Calculated properties

RhNbO4 (space group C2/m); DFT (r2SCAN); lattice contribution to the thermal conductivity along a at 300 K (Boltzmann transport, r2SCAN functional) 18.36 W/m-K; b-axis κ_l at T = 300 K obtained by solving the BTE with the r²SCAN functional 27.63 W/m-K; c-axis lattice thermal conductivity at 300 K from the Boltzmann transport equation with r2SCAN 19.29 W/m-K; phonon mean free path at 50% cumulative lattice thermal conductivity at 300 K (BTE, r2SCAN) 87.3 nm; directionally averaged lattice thermal conductivity κ_l at 300 K for a monoisotopic composition (Peierls–Boltzmann equation, r2SCAN) 21.73 W/m-K; τ_4ph⁻¹/τ_tot⁻¹ for heat-carrying modes (r2SCAN-BTE, T = 300 K) 3.5 %
trigonal NaCaNdF6 (space group P3, trigonal); DFT (r2SCAN); lattice contribution to the thermal conductivity along a at 300 K (Boltzmann transport, r2SCAN functional) 2.42 W/m-K; b-axis κ_l at T = 300 K obtained by solving the BTE with the r²SCAN functional 2.42 W/m-K; c-axis lattice thermal conductivity at 300 K from the Boltzmann transport equation with r2SCAN 3.96 W/m-K; phonon mean free path at 50% cumulative lattice thermal conductivity at 300 K (BTE, r2SCAN) 10.0 nm; directionally averaged lattice thermal conductivity κ_l at 300 K for a monoisotopic composition (Peierls–Boltzmann equation, r2SCAN) 2.94 W/m-K; τ_4ph⁻¹/τ_tot⁻¹ for heat-carrying modes (r2SCAN-BTE, T = 300 K) 7.4 %
La2N2S (space group C2/c); r2SCAN+rVV10; lattice contribution to the thermal conductivity along a at 300 K (Boltzmann transport, r2SCAN functional) 3.90 W/m-K; b-axis κ_l at T = 300 K obtained by solving the BTE with the r²SCAN functional 4.18 W/m-K; c-axis lattice thermal conductivity at 300 K from the Boltzmann transport equation with r2SCAN 4.32 W/m-K; phonon mean free path at 50% cumulative lattice thermal conductivity at 300 K (BTE, r2SCAN) 36.0 nm; directionally averaged lattice thermal conductivity κ_l at 300 K for a monoisotopic composition (Peierls–Boltzmann equation, r2SCAN) 4.20 W/m-K; τ_4ph⁻¹/τ_tot⁻¹ for heat-carrying modes (r2SCAN-BTE, T = 300 K) 4.8 %
CaGd2Te4 (space group P2/m); DFT (r2SCAN) (remark: without scattering by spins); lattice contribution to the thermal conductivity along a at 300 K (Boltzmann transport, r2SCAN functional) 2.71 W/m-K; b-axis κ_l at T = 300 K obtained by solving the BTE with the r²SCAN functional 3.51 W/m-K; c-axis lattice thermal conductivity at 300 K from the Boltzmann transport equation with r2SCAN 2.01 W/m-K; directionally averaged lattice thermal conductivity κ_l at 300 K for a monoisotopic composition (Peierls–Boltzmann equation, r2SCAN) 2.69 W/m-K; κ_L along the highest-κ direction at 300 K (r2SCAN, BTE) 3.51 W/m-K
trigonal Ca2In2Te5 (space group P-3m1, trigonal); r2SCAN+rVV10; lattice contribution to the thermal conductivity along a at 300 K (Boltzmann transport, r2SCAN functional) 4.14 W/m-K; b-axis κ_l at T = 300 K obtained by solving the BTE with the r²SCAN functional 4.14 W/m-K; c-axis lattice thermal conductivity at 300 K from the Boltzmann transport equation with r2SCAN 0.91 W/m-K; phonon mean free path at 50% cumulative lattice thermal conductivity at 300 K (BTE, r2SCAN) 41.6 nm; directionally averaged lattice thermal conductivity κ_l at 300 K for a monoisotopic composition (Peierls–Boltzmann equation, r2SCAN) 3.12 W/m-K; τ_4ph⁻¹/τ_tot⁻¹ for heat-carrying modes (r2SCAN-BTE, T = 300 K) 18.3 %
Mg3CdS4 (space group P-43m); DFT (r2SCAN); lattice contribution to the thermal conductivity along a at 300 K (Boltzmann transport, r2SCAN functional) 12.83 W/m-K; b-axis κ_l at T = 300 K obtained by solving the BTE with the r²SCAN functional 12.83 W/m-K; c-axis lattice thermal conductivity at 300 K from the Boltzmann transport equation with r2SCAN 12.83 W/m-K; phonon mean free path at 50% cumulative lattice thermal conductivity at 300 K (BTE, r2SCAN) 91.7 nm; directionally averaged lattice thermal conductivity κ_l at 300 K for a monoisotopic composition (Peierls–Boltzmann equation, r2SCAN) 13.27 W/m-K; τ_4ph⁻¹/τ_tot⁻¹ for heat-carrying modes (r2SCAN-BTE, T = 300 K) 10.8 %
monoclinic SrSiN2 (space group P21/c, monoclinic); DFT (r2SCAN); lattice contribution to the thermal conductivity along a at 300 K (Boltzmann transport, r2SCAN functional) 3.57 W/m-K; b-axis κ_l at T = 300 K obtained by solving the BTE with the r²SCAN functional 4.37 W/m-K; c-axis lattice thermal conductivity at 300 K from the Boltzmann transport equation with r2SCAN 5.43 W/m-K; phonon mean free path at 50% cumulative lattice thermal conductivity at 300 K (BTE, r2SCAN) 5.5 nm; directionally averaged lattice thermal conductivity κ_l at 300 K for a monoisotopic composition (Peierls–Boltzmann equation, r2SCAN) 4.30 W/m-K; τ_4ph⁻¹/τ_tot⁻¹ for heat-carrying modes (r2SCAN-BTE, T = 300 K) 10.2 %
tetragonal Ba2YTaO6; DFT (r2SCAN); lattice contribution to the thermal conductivity along a at 300 K (Boltzmann transport, r2SCAN functional) 2.10 W/m-K; b-axis κ_l at T = 300 K obtained by solving the BTE with the r²SCAN functional 2.10 W/m-K; c-axis lattice thermal conductivity at 300 K from the Boltzmann transport equation with r2SCAN 2.20 W/m-K; phonon mean free path at 50% cumulative lattice thermal conductivity at 300 K (BTE, r2SCAN) 1.9 nm; directionally averaged lattice thermal conductivity κ_l at 300 K for a monoisotopic composition (Peierls–Boltzmann equation, r2SCAN) 2.13 W/m-K; τ_4ph⁻¹/τ_tot⁻¹ for heat-carrying modes (r2SCAN-BTE, T = 300 K) 22.0 %